Computed values

Formula; Symmetry; Case; Functional; Remark; Result
monoclinic ZrO₂; P2₁/c; Ca–Ge defect pair (Ca(Zr)–Ge(Zr)), charge -2; r2SCAN meta-GGA; -; "O Bader charge averaged over 2 atoms of the type with the lower signed value among 2 types 3.1 Å from the defect center -1.35 e; O QTAIM charge (single atom, 3.1 Å from the defect centre, higher-valued of 2 site types there) -1.29 e; atoms-in-molecules (AIM) charge of one oxygen atom 3.2 Å from the defect's center -1.30 e; average partial charge from Bader analysis of 2 oxygen atoms 3.4 Å away from the defect center -1.31 e; average partial charge from Bader analysis of 2 oxygen atoms 3.9 Å away from the defect center -1.35 e; atoms-in-molecules (AIM) charge of one oxygen atom 4.3 Å from the defect's center -1.36 e"
clean Cu(111); -; "O atom (in C10H14CuO4; bonded to C and Cu; one of 2 alike) of the adsorbed product of the step Cu(acac)2 → Cu(acac)* + acac*, coverage 1.14 per nm²"; r2SCAN on r2SCAN+rVV10 geometries; the product may have lower forms; "atoms-in-molecules (AIM) charge on O in the ground state -1.20 e; Q_Bader of O (final state, incl. core-hole charge) -0.75 e; Bader electrons gained by the adsorbate upon core-hole creation (overestimates the charge transfer) 0.71; range of initial-state O 1s core-level shifts among like atoms (max − min) 0.09 eV"
baddeleyite-type HfO₂; -; Sr–Cu defect pair (Sr(Hf)–Cuᵢ), charge +1, atom: O with 1 Cu at 1.83 Å, 2 Hf at 2.07 to 2.25 Å and 1 Sr at 2.37 Å, 1.8 Å from the defect; r2SCAN meta-GGA; -; "QTAIM atomic charge of O in the ground state -1.15 e; O Bader charge variation ΔQ with respect to the perfect lattice 0.15 e"
pristine wurtzite ZnO(101̄0); -; "surface O atom (bonded to 3 Zn, and to In of the adsorbate; 0.1 Å above the adsorbate-free surface's top heavy atom; one of 2 alike) beside the adsorbed product of the step InMe3 → InMe2* + Me*, coverage 0.75 per nm²"; r2SCAN on r2SCAN+rVV10 geometries; the product may have lower forms; "atoms-in-molecules (AIM) charge on O in the ground state -1.28 e; Q_Bader of O (final state, incl. core-hole charge) -0.81 e; range of initial-state O 1s core-level shifts among like atoms (max − min) 0.34 eV"